Li₂LaBiTe₄ in P2/m / SCAN / CBM effective mass: 0.26 m0
TiNi₃Li₂ in P4/mmm, using the TiNi₃Zn₂ cell parameters / LDA / density of states within about 0.2 eV of the Fermi energy: 0.737 states/eV per atom